DFT results

| Crystal | Symmetry | Theory | Remark | Result |
|---|---|---|---|---|
| BiGeLaO6 | P312, No. 149 | r²SCAN+rVV10 | - | heat of formation -2.11 eV/atom |
| HfK2O4 | C2/c, No. 15 | r2SCAN meta-GGA | - | heat of formation -2.35 eV/atom |
| Ba3In2Te4 (barium indium telluride) | P-3m1, No. 164 | r²SCAN+rVV10 | - | K_0 30 GPa |
| Y-Sc-Rh compound YSc2Rh | Pnma, No. 62 | r2SCAN meta-GGA | - | ρ 5.03 g/cm^3; formation energy ΔE_cp relative to the most competing phases 23 meV atom⁻¹; cohesion energy 4.93 eV/atom; N(E_F) 0.93 per eV per atom |
| B8Nb8O31S | Cm, No. 8 | r²SCANh | - | atomic volume 9.0 Å³/atom |
| Al8As2CsOs8Ru8Ti6 | P4/mmm, No. 123 | r2SCAN meta-GGA | - | G 74 GPa; Young's modulus (Y) 184 GPa |
| Ca2Y2Hf4N7 (calcium yttrium hafnium nitride) | P-3m1, No. 164 | r2SCAN meta-GGA | the magnetic order is undecided | net magnetization 0.02 μB/atom |
| In3GaO6 (indium gallium oxide) | R-3, No. 148 | HSE06 hybrid DFT | - | calculated electronic band gap 3.03 eV |
| Pd2AlO6 (palladium aluminum oxide) | P42/mnm, No. 136 | r2SCAN meta-GGA | - | atomic volume 10.0 Å³/atom |
| LiRh2O4 | P2/m | r2SCAN meta-GGA | - | K_0 89 GPa |
| Cu-Hg-Ga compound Cu2HgGa | P4/nmm, No. 129 | r2SCAN meta-GGA | - | net magnetization 0.00 μB/atom |
| Ac9BaGe2Se8 | P4/nmm, No. 129 | r2SCAN meta-GGA | - | heat of formation -2.00 eV/atom |